DFT results

KO5PaTi (#15) / r²SCAN / mean Bader effective charge QB of K: 0.86 e / mean Bader effective charge QB of Pa: 3.02 e / mean Bader effective charge QB of Ti: 2.24 e / mean Bader effective charge QB of O: -1.23 e
Cl5Cs3Ni (#2) / HSE / calculated minimum vertical gap between the valence and conduction bands: 3.83 eV